Within DFT-PBEsol, a neutral native Ca interstitial in Ca$_5$Si$_2$Bi in Fmmm, No. 69 (32-atom cell, chemical potentials of the pure elements) is found to have a defect formation energy of 2.5 eV.
Within DFT-HSE06, the (100) surface of GeSiC in I-4m2 (5.0 Å film) is found to have a work function of 5.1 eV.
A neutral Mg vacancy in MgCo in Fd-3m (24-atom cell) was studied in DFT (LDA) (remark: doubtful: the cells may differ in a second way, such as a distortion that only some of them made, so their differences needn't come from the stated change), where its density of states within about 0.4 eV of the Fermi level equals 1.114 states/eV per atom and its spin polarisation near the Fermi level equals -43.47 %.
Within DFT-HSE06, a Co-on-Cu substitution in CuPtTe$_4$ in P2/m, No. 10 (1 out of 8) is found to have a substitution energy of -0.4 eV.